crystal, space group, system, functional, remark, hole effective mass mh* harmonically averaged over directions [m_e]
ordered Ge₀.₂₅Sn₀.₇₅S₁.₂₅Se₀.₇₅, "Pm, #6", (001) plane strained biaxially by +1.6%, LDA, doubtful: the gap is so narrow that the bands may be inverted, 0.506